formula, space group, functional, modulus of rigidity (G) [GPa], E [GPa], Poisson coefficient, ρ_calc [g/cm3], B [GPa], universal anisotropy index A^U
NiIr3B3, R-3, r2SCAN, 76.8, 210, 0.36, 14.5, 255, 1.3
Sc2ZrPtO, P4/mmm, r2SCAN, 70.4, 183, 0.30, 7.99, 154, 0.34
BaAg4Si2, Cmmm, r2SCAN, 32.2, 84.6, 0.31, 7.23, 74.9, 0.79
Ca3Pd4Sn2P2, P-3m1, r2SCAN, 33.9, 89.2, 0.31, 6.27, 77.7, 0.16